Calculated properties

* C12H6N2O4Pb (space group Pmn21, No. 31): r2SCAN+rVV10 shifted to the HSE06 gap long-wavelength limit of the optical refractive index n_∞ 1.97, clamped-ion dielectric permittivity ε(∞) 3.87, refractive index n (λ = 589 nm) 2.06, long-wavelength Δn 0.498, Δn at 589 nm 0.617, constringence 14
* CeSbO4Cl (space group C2/m, No. 12): r2SCAN shifted to the HSE06 gap long-wavelength limit of the optical refractive index n_∞ 2.03, clamped-ion dielectric permittivity ε(∞) 4.12, refractive index n (λ = 589 nm) 2.15, long-wavelength Δn 0.099, Δn at 589 nm 0.153, constringence 8.7
* Tl2PO3 (space group Pbca, No. 61): r2SCAN shifted to the HSE06 gap long-wavelength limit of the optical refractive index n_∞ 2.12, clamped-ion dielectric permittivity ε(∞) 4.48, refractive index n (λ = 589 nm) 2.21, long-wavelength Δn 0.053, Δn at 589 nm 0.067, constringence 16
* Cs2Be2AsP (space group Cm): r2SCAN+rVV10 shifted to the HSE06 gap long-wavelength limit of the optical refractive index n_∞ 2.39, clamped-ion dielectric permittivity ε(∞) 5.72, refractive index n (λ = 589 nm) 2.65, long-wavelength Δn 0.397, Δn at 589 nm 0.626, direct-transition absorption onset at α = 1 × 10⁴ cm⁻¹ 2.70 eV
* PtHF6 (space group C2/m, No. 12): r2SCAN+rVV10 shifted to the HSE06 gap long-wavelength limit of the optical refractive index n_∞ 1.89, clamped-ion dielectric permittivity ε(∞) 3.59, refractive index n (λ = 589 nm) 2.49, long-wavelength Δn 0.385, Δn at 589 nm 0.935, direct-transition absorption onset at α = 1 × 10⁴ cm⁻¹ 2.10 eV
* elpasolite BiKCs2F6: r2SCAN shifted to the HSE06 gap+SOC long-wavelength limit of the optical refractive index n_∞ 1.57, clamped-ion dielectric permittivity ε(∞) 2.45, refractive index n (λ = 589 nm) 1.59, constringence 41, direct-transition absorption onset at α = 1 × 10⁴ cm⁻¹ 5.43 eV, computed onset energy in excess of the band gap E_g 0.09 eV
* ScAgCaCl6 (space group P-31c, No. 163): r2SCAN+rVV10 shifted to the HSE06 gap long-wavelength limit of the optical refractive index n_∞ 1.83, clamped-ion dielectric permittivity ε(∞) 3.34, refractive index n (λ = 589 nm) 1.87, long-wavelength Δn 0.016, Δn at 589 nm 0.015, constringence 30
* Al2TeSCl2 (space group Cm, No. 8): r2SCAN+rVV10 shifted to the HSE06 gap long-wavelength limit of the optical refractive index n_∞ 2.03, clamped-ion dielectric permittivity ε(∞) 4.12, refractive index n (λ = 589 nm) 2.10, long-wavelength Δn 0.131, Δn at 589 nm 0.176, constringence 19
* NpRbH2Br8 (space group P-1, No. 2): r2SCAN+rVV10 shifted to the HSE06 gap long-wavelength limit of the optical refractive index n_∞ 1.90, clamped-ion dielectric permittivity ε(∞) 3.61, refractive index n (λ = 589 nm) 2.09, long-wavelength Δn 0.085, Δn at 589 nm 0.162, direct-transition absorption onset at α = 1 × 10⁴ cm⁻¹ 2.32 eV
* SiSe (space group Imma): r2SCAN+rVV10 shifted to the HSE06 gap long-wavelength limit of the optical refractive index n_∞ 2.67, clamped-ion dielectric permittivity ε(∞) 7.13, refractive index n (λ = 589 nm) 2.59, long-wavelength Δn 0.291, Δn at 589 nm 0.620, direct-transition absorption onset at α = 1 × 10⁴ cm⁻¹ 0.73 eV
* FeSe2O6 (space group P21/c, No. 14): r2SCAN+U shifted to the HSE06 gap long-wavelength limit of the optical refractive index n_∞ 2.51, clamped-ion dielectric permittivity ε(∞) 6.31, refractive index n (λ = 589 nm) 2.30, long-wavelength Δn 0.287, Δn at 589 nm 1.129, direct-transition absorption onset at α = 1 × 10⁴ cm⁻¹ 1.38 eV
* GaSr2SbTe5 (space group Cmc21, No. 36): r2SCAN+rVV10 shifted to the HSE06 gap long-wavelength limit of the optical refractive index n_∞ 3.33, clamped-ion dielectric permittivity ε(∞) 11.1, refractive index n (λ = 589 nm) 4.43, long-wavelength Δn 0.269, Δn at 589 nm 1.430, direct-transition absorption onset at α = 1 × 10⁴ cm⁻¹ 1.43 eV
* RaCoTeO6 (space group C2): r2SCAN+U shifted to the HSE06 gap long-wavelength limit of the optical refractive index n_∞ 2.07, clamped-ion dielectric permittivity ε(∞) 4.28, refractive index n (λ = 589 nm) 2.18, long-wavelength Δn 0.142, Δn at 589 nm 0.190, constringence 12
* Ba2O2F2 (space group C2/m, No. 12): r2SCAN shifted to the HSE06 gap long-wavelength limit of the optical refractive index n_∞ 1.67, clamped-ion dielectric permittivity ε(∞) 2.77, refractive index n (λ = 589 nm) 1.68, long-wavelength Δn 0.076, Δn at 589 nm 0.078, constringence 58
* Pb3TeO4I2 (space group Amm2, No. 38): r2SCAN shifted to the HSE06 gap long-wavelength limit of the optical refractive index n_∞ 2.44, clamped-ion dielectric permittivity ε(∞) 5.97, refractive index n (λ = 589 nm) 2.60, long-wavelength Δn 0.133, Δn at 589 nm 0.164, constringence 12
* RbAlP2O7 (space group P-1): r2SCAN shifted to the HSE06 gap long-wavelength limit of the optical refractive index n_∞ 1.58, clamped-ion dielectric permittivity ε(∞) 2.50, refractive index n (λ = 589 nm) 1.59, long-wavelength Δn 0.018, Δn at 589 nm 0.018, constringence 91
* NpBaK2F8 (space group I-4m2, No. 119): r2SCAN shifted to the HSE06 gap long-wavelength limit of the optical refractive index n_∞ 1.48, clamped-ion dielectric permittivity ε(∞) 2.19, refractive index n (λ = 589 nm) 1.49, long-wavelength Δn 0.005, Δn at 589 nm 0.005, constringence 85
* Zr3PbBa4O12 (space group Im-3m, No. 229): r2SCAN shifted to the HSE06 gap long-wavelength limit of the optical refractive index n_∞ 2.05, clamped-ion dielectric permittivity ε(∞) 4.21, refractive index n (λ = 589 nm) 2.10, constringence 32, direct-transition absorption onset at α = 1 × 10⁴ cm⁻¹ 4.45 eV, computed onset energy in excess of the band gap E_g 0.62 eV
* Bi2Pb2S5 (space group P-3m1, No. 164): r2SCAN+rVV10 shifted to the HSE06 gap long-wavelength limit of the optical refractive index n_∞ 3.63, clamped-ion dielectric permittivity ε(∞) 13.2, refractive index n (λ = 589 nm) 4.40, long-wavelength Δn 0.123, Δn at 589 nm 0.141, direct-transition absorption onset at α = 1 × 10⁴ cm⁻¹ 1.57 eV
* MnCsCl3 (space group R-3m, No. 166): r2SCAN+U+rVV10 shifted to the HSE06 gap long-wavelength limit of the optical refractive index n_∞ 1.75, clamped-ion dielectric permittivity ε(∞) 3.06, refractive index n (λ = 589 nm) 1.77, long-wavelength Δn 0.013, Δn at 589 nm 0.015, constringence 43 [experiment: refractive index 1.6971 (I, at 579.1 nm, in the basal plane)]
* Ba2LaInTe5 (space group Cmc21): r2SCAN+rVV10 shifted to the HSE06 gap long-wavelength limit of the optical refractive index n_∞ 2.76, clamped-ion dielectric permittivity ε(∞) 7.60, refractive index n (λ = 589 nm) 3.12, long-wavelength Δn 0.142, Δn at 589 nm 0.276, direct-transition absorption onset at α = 1 × 10⁴ cm⁻¹ 1.47 eV
* C36H30I2P2Pd (space group P-1, No. 2): r2SCAN+rVV10 shifted to the HSE06 gap long-wavelength limit of the optical refractive index n_∞ 1.89, clamped-ion dielectric permittivity ε(∞) 3.57, refractive index n (λ = 589 nm) 1.96, long-wavelength Δn 0.052, Δn at 589 nm 0.039, constringence 15
* K2AmCl8 (space group C2/m): r2SCAN+rVV10 shifted to the HSE06 gap long-wavelength limit of the optical refractive index n_∞ 1.80, clamped-ion dielectric permittivity ε(∞) 3.25, refractive index n (λ = 589 nm) 1.95, long-wavelength Δn 0.273, Δn at 589 nm 0.354, direct-transition absorption onset at α = 1 × 10⁴ cm⁻¹ 1.90 eV
* C16H12MnN2O4 (space group P-1, No. 2): r2SCAN+rVV10 shifted to the HSE06 gap long-wavelength limit of the optical refractive index n_∞ 1.85, clamped-ion dielectric permittivity ε(∞) 3.41, refractive index n (λ = 589 nm) 1.92, long-wavelength Δn 0.487, Δn at 589 nm 0.576, direct-transition absorption onset at α = 1 × 10⁴ cm⁻¹ 2.70 eV
* Ni7Li5O12 (space group C2, No. 5): r2SCAN+U shifted to the HSE06 gap long-wavelength limit of the optical refractive index n_∞ 2.61, clamped-ion dielectric permittivity ε(∞) 6.79, refractive index n (λ = 589 nm) 3.18, long-wavelength Δn 0.386, Δn at 589 nm 0.873, direct-transition absorption onset at α = 1 × 10⁴ cm⁻¹ 1.94 eV
* C3H9BF3P (space group P21/m): r2SCAN+rVV10 shifted to the HSE06 gap long-wavelength limit of the optical refractive index n_∞ 1.55, clamped-ion dielectric permittivity ε(∞) 2.39, refractive index n (λ = 589 nm) 1.56, long-wavelength Δn 0.005, Δn at 589 nm 0.005, constringence 68
* CrAg2O5 (space group C2/c, No. 15): r2SCAN shifted to the HSE06 gap long-wavelength limit of the optical refractive index n_∞ 3.72, clamped-ion dielectric permittivity ε(∞) 13.8, refractive index n (λ = 589 nm) 2.67, long-wavelength Δn 1.695, Δn at 589 nm 0.157, direct-transition absorption onset at α = 1 × 10⁴ cm⁻¹ 0.85 eV
* BiSnK (space group P63mc, No. 186): r2SCAN+rVV10 shifted to the HSE06 gap long-wavelength limit of the optical refractive index n_∞ 3.90, clamped-ion dielectric permittivity ε(∞) 15.2, refractive index n (λ = 589 nm) 4.29, long-wavelength Δn 0.411, Δn at 589 nm 1.761, direct-transition absorption onset at α = 1 × 10⁴ cm⁻¹ 0.25 eV
* PbNa4F6 (space group Cmcm, No. 63): r2SCAN shifted to the HSE06 gap+SOC long-wavelength limit of the optical refractive index n_∞ 1.54, clamped-ion dielectric permittivity ε(∞) 2.38, refractive index n (λ = 589 nm) 1.56, long-wavelength Δn 0.031, Δn at 589 nm 0.033, constringence 37
* RuRhBaO6 (space group P312, No. 149): r2SCAN shifted to the HSE06 gap long-wavelength limit of the optical refractive index n_∞ 3.30, clamped-ion dielectric permittivity ε(∞) 10.9, refractive index n (λ = 589 nm) 1.57, long-wavelength Δn 1.301, Δn at 589 nm 0.385, direct-transition absorption onset at α = 1 × 10⁴ cm⁻¹ 1.24 eV
* C2H6CuISe (space group P21/c, No. 14): r2SCAN+rVV10 shifted to the HSE06 gap long-wavelength limit of the optical refractive index n_∞ 1.94, clamped-ion dielectric permittivity ε(∞) 3.76, refractive index n (λ = 589 nm) 2.00, long-wavelength Δn 0.036, Δn at 589 nm 0.038, constringence 23
* SnGe4Te4Se (space group R3m, No. 160): r2SCAN+rVV10 shifted to the HSE06 gap long-wavelength limit of the optical refractive index n_∞ 5.64, clamped-ion dielectric permittivity ε(∞) 31.8, refractive index n (λ = 589 nm) 5.79, long-wavelength Δn 0.435, Δn at 589 nm 0.610, direct-transition absorption onset at α = 1 × 10⁴ cm⁻¹ 0.89 eV